Simulation summary

HSE06 predicts that the hydrogen–lanthanum complex (H(i)–La(Hf)) in m-HfO2 (net spin 1 μB at charge -1 and 0 μB at charge -2, in a metastable form at charge -1) (remark: one charge is never the lowest (negative U)) has a double acceptor level (2-/-) above Ev of 2.51 eV and a double acceptor level (2-/-) below Ec of 3.21 eV.
r2SCAN+rVV10 with HSE06 band edges predicts that germanium substituting for sulfur (Ge(S)) in hexagonal CdS (remark: an unsure finite-size correction) has a transition level (2+/4+) above Ev of 0.63 eV and a transition level (2+/4+) below Ec of 1.60 eV.
HISS predicts that platinum substituting for silicon (Pt(Si)) in 4H-SiC (on the hexagonal site of Si, net spin 0 μB at charge +2 and 1 μB at charge +1) (remark: this method missed its lab check) has a double donor level (+/2+) above Ev of 0.72 eV and a double donor level (+/2+) below Ec of 2.96 eV.
r2SCAN predicts that titanium substituting for hafnium (Ti(Hf)) in HfSiO4 [I41/amd, tetragonal] (in its lowest form at each charge) (remark: not checked against measurements) has a double acceptor level (2-/-) above Ev of 5.57 eV, a pressure coefficient of ε(-1/-2) − EV of 42 meV/GPa and a pressure dependence of the (-1/-2) level depth below EC, d(EC − ET)/dP of -17 meV/GPa.
G0W0@r2SCAN + r2SCAN relaxation energies predicts that silicon substituting for oxygen (Si(O)) in cuprite (Cu2O) (remark: spin-orbit coupling matters here, and is left out; a charge may not be stable; not converged with the cell's size; not checked against measurements) has a double donor level (+/2+) above Ev of -0.28 eV.
dielectric-dependent range-separated hybrid r2SCAN predicts that a vanadium-for-zirconium substitution in an isolated 1T-phase ZrS2 monolayer (remark: one charge is never the lowest in HSE06 (negative U); such values missed their lab check) has a double donor level (+/2+) above Ev of 0.72 eV, a double donor level (+/2+) below Ec of 2.14 eV and a vacuum-aligned ε(+2/+1) of -6.79 eV.
DD-r2SCAN gives Ge on Si's site next to a vacancy of N in beta-Si3N4 [P63/m] (on the N site with 3 Si neighbours at a mean 1.73 Å, net spin 0 μB at charge +1 and 1 μB at charge 0, in a metastable form at charge +1) a donor level (0/+) above Ev of 3.12 eV and a donor level (0/+) below Ec of 3.83 eV.
r2SCAN gives Cl on O's site next to interstitial O in alpha-Al2O3 [R-3c] (in its lowest form at each charge) (remark: not checked against measurements) a transition level (-/+) above Ev of 2.96 eV, a pressure coefficient of ε(+1/-1) − EV of 0 meV/GPa and a pressure dependence of the (+1/-1) level depth below EC, d(EC − ET)/dP of 49 meV/GPa.
dielectric-dependent range-separated hybrid r2SCAN gives a vacancy of S beside a vacancy of S across the layer in free-standing monolayer 2H-WS2 (remark: such values missed their lab check) an acceptor level (-/0) above Ev of 2.20 eV, an acceptor level (-/0) below Ec of 0.73 eV and a vacuum-aligned ε(0/-1) of -4.23 eV.
rev-vdW-DF2 gives O on N's site beside a vacancy of N in free-standing monolayer h-BN (remark: such values missed their lab check) a double donor level (+/2+) above Ev of -0.64 eV, a vacuum-aligned ε(+2/+1) of -6.62 eV, a donor level (0/+) above Ev of 0.43 eV, a vacuum-aligned ε(+1/0) of -5.55 eV, an acceptor level (-/0) above Ev of 3.57 eV and a vacuum-aligned ε(0/-1) of -2.40 eV.
r2SCAN+rVV10 predicts that a single In atom adsorbed on a suspended 2H-MoTe2 monolayer (remark: such values missed their lab check) has a donor level (0/+) above Ev of 0.81 eV, a donor level (0/+) below Ec of 0.36 eV, a vacuum-aligned ε(+1/0) of -4.27 eV, an acceptor level (-/0) above Ev of 1.40 eV, an acceptor level (-/0) below Ec of -0.22 eV and a vacuum-aligned ε(0/-1) of -3.68 eV.
r2SCAN with HSE06 band edges gives boron substituting for arsenic (B(As)) in CuAu-ordered GaAlAs2 [P-4m2, tetragonal] (an ordered alloy) a double acceptor level (2-/-) above Ev of 0.47 eV and a double acceptor level (2-/-) below Ec of 1.38 eV.
HSE06 predicts that a copper interstitial (Cu(i)) in 2H-MoSe2 (remark: a lower state may be missing; a less sure level; may be too deep; less sure for a partly filled d or f shell; this method missed its lab check) has a donor level (0/+) above Ev of 1.17 eV and a donor level (0/+) below Ec of 0.24 eV.
HSE06 predicts that K on C's site in C [Fd-3m] (remark: the host's gap may be too narrow) has a donor level (0/+) above Ev of 2.10 eV, a donor level (0/+) below Ec of 3.20 eV, an acceptor level (-/0) above Ev of 3.11 eV, an acceptor level (-/0) below Ec of 2.19 eV, a double acceptor level (2-/-) above Ev of 4.41 eV and a double acceptor level (2-/-) below Ec of 0.89 eV.
DD-r2SCAN gives an iridium interstitial (Ir(i)) in c-Si (in its lowest form at each charge) an acceptor level (-/0) above Ev of 0.60 eV, a pressure coefficient of ε(0/-1) − EV of -23 meV/GPa and a pressure dependence of the (0/-1) level depth below EC, d(EC − ET)/dP of 6 meV/GPa.
DD-RSH-CAM gives tantalum substituting for hafnium (Ta(Hf)) in HfZrO4 [P21, monoclinic] (an ordered alloy) (remark: spin-orbit coupling matters here, and is left out; less sure for a partly filled d or f shell; a charge may not be stable; this method missed its lab check) an acceptor level (-/0) above Ev of 5.68 eV, an acceptor level (-/0) below Ec of 1.06 eV, a double acceptor level (2-/-) above Ev of 5.81 eV, a double acceptor level (2-/-) below Ec of 0.93 eV, a triple acceptor level (3-/2-) above Ev of 5.97 eV and a triple acceptor level (3-/2-) below Ec of 0.77 eV.
HSE06 predicts that N_S–V_S complex with both defects in the same S plane of free-standing monolayer 2H-MoS2 (remark: such values missed their lab check) has a donor level (0/+) above Ev of -0.01 eV, a donor level (0/+) below Ec of 2.23 eV, a vacuum-aligned ε(+1/0) of -6.39 eV, an acceptor level (-/0) above Ev of 1.01 eV, an acceptor level (-/0) below Ec of 1.21 eV and a vacuum-aligned ε(0/-1) of -5.37 eV.
r2SCAN predicts that O interstitial in amorphous In-Ga-O (In:Ga = 1:5) (at a site where it rests at charge 0 as a peroxide ion, with O bonded to Ga at 1.93 Å, Ga at 2.01 Å, and O bonded to Ga at 1.94 Å, Ga at 2.18 Å) (remark: a learned potential made the glass; not checked against measurements, and a related check on crystals missed; one site in one model) has a transition level (2-/0) above Ev of 0.81 eV.
r2SCAN+rVV10 + SOC predicts that one Se adatom on the S-terminated face of free-standing Janus WSSe monolayer (2H phase) (remark: such values missed their lab check) has an acceptor level (-/0) above Ev of 1.96 eV, an acceptor level (-/0) below Ec of -0.38 eV and a vacuum-aligned ε(0/-1) of -3.47 eV.
HSE06 gives N_O in amorphous In-Ga-Zn-O (In:Ga:Zn = 2:2:1) (at an O site originally bonded to In at 2.12 Å, Zn at 2.13 Å, In at 2.19 Å, In at 2.25 Å) (remark: a learned potential made the glass; not checked against measurements, and a related check on crystals missed; one site in one model) a transition level (-/+) above Ev of 1.59 eV.
HISS predicts that Ir on Si's site in α-quartz SiO2 [P3221] (net spin 3 μB at charge 0 and 2 μB at charge -1, in a metastable form at charge -1) (remark: this method missed its lab check) has an acceptor level (-/0) above Ev of 4.91 eV and an acceptor level (-/0) below Ec of 4.06 eV.
r2SCAN+rVV10 gives single O adatom on a freestanding 1T-HfSe2 monolayer (remark: the same atoms are lower as another defect; such values missed their lab check) a transition level (2-/0) above Ev of 1.23 eV, a transition level (2-/0) below Ec of -0.28 eV and a vacuum-aligned ε(0/-2) of -4.67 eV.
HSE06 predicts that an adsorbed H adatom on a free-standing single puckered layer of SnSe (remark: such values missed their lab check) has a transition level (-/+) above Ev of 0.85 eV, a transition level (-/+) below Ec of 0.75 eV and a vacuum-aligned ε(+1/-1) of -3.93 eV.
G0W0@r2SCAN + r2SCAN relaxation energies predicts that silicon substituting for beryllium (Si(Be)) in wurtzite BeO (remark: not converged with the cell's size; an unsure finite-size correction; a charge may not be stable; the host's gap may be too narrow; not checked against measurements) has a transition level (4-/3-) above Ev of 9.40 eV.